Computed values

When Co in I-43m is calculated with r2SCAN, the electronic density of states near the Fermi level (within about 0.4 eV) is 0.877 states/eV per atom, the spin polarization near the Fermi level is -72.70 % and the largest atomic spin magnetic moment is 2.053 μ_B. Experiment gives Co (phase not stated) an ordered moment of 1.71 μB (for Co, spin moment, 3d plus 4s, neutron diffraction).

When rock-salt HfC ((001) biaxial strain, ε_∥ = -3%, ε_⊥ = 0) is calculated with PET-OMat-S (machine-learned potential), the ΔE vs. the undeformed cell is 45.97 meV per atom and the average in-plane stress (σ_xx + σ_yy)/2 (tensile > 0) is -21.52 GPa.

We ran PET-MAD-S 1.6 (machine-learned potential) on Pb2Ti2P3Cl3 in P-6m2 and found that its ΔE_f is -0.76 eV/atom.

When Cd2TiMnO6 in P4/mmm is calculated with r2SCAN (remark: doubtful: it includes the strain energy of another functional's geometry), the ΔE_f is -1.95 eV/atom.

We ran SevenNet-0 (machine-learned potential) on Co2ZrSi2 in I4/mmm (remark: without LO-TO splitting) and found that its maximum zone-center phonon frequency (no LO-TO splitting) is 452 cm-1.

When LaIn3 in Pm-3m is calculated with PBEsol, the electronic density of states near the Fermi level (within about 0.2 eV) is 0.525 states/eV per atom.

We ran PBEsol on FeCoPt2 in Fm-3m (remark: not the ground state) and found that its electronic density of states near the Fermi level (within about 0.2 eV) is 1.451 states/eV per atom, its average v_F is 2.471 10⁵ m/s, its spin polarization near the Fermi level is -82.12 % and its largest atomic spin magnetic moment is 2.991 μ_B.

We ran PBEsol0 on β-Y2Si2O7 in C2/m and found that its computed min. direct gap is 7.133 eV.

When Al2SnO5 in Cmcm (+0.8% (001) biaxial strain) is calculated with PBE, the computed min. direct gap is 3.342 eV.

We ran LAK on FePtPd6 in P4/mmm and found that its total magnetic moment per atom is 0.71 μ_B/atom.

We ran PBEsol on ordered In0.5Al0.5As0.25Sb0.75 in Pmm2 (-1.6% (100) biaxial strain) and found that its atomic volume is 29.5 Å³ per atom.

When AgAl in R-3m is calculated with SCAN, the electronic density of states near the Fermi level (within about 0.2 eV) is 0.328 states/eV per atom and the average v_F is 9.308 10⁵ m/s.

We ran PBE on a sheet of InGaS2 and found that its VBM depth below vacuum is 6.32 eV.

We ran HSE06@PBE on InGa5N6 in Cm and found that its computed min. direct gap is 2.421 eV.

We ran WC on ordered WS0.5Se1.5 in P-6m2 (P-6m2 chemical order, 20% hetero-pairs) (remark: doubtful: it includes the strain energy of another functional's geometry) and found that its energy relative to the P3m1 ordering is 0.886 meV per atom.

We ran PBE+D3(BJ) on InBi in P4/nmm and found that its average v_F is 6.566 10⁵ m/s, its Hill shear modulus is 22.10 GPa, its E_Hill is 56.12 GPa, its c11 is 68.66 GPa, its c12 is 36.85 GPa and its c13 is 29.12 GPa.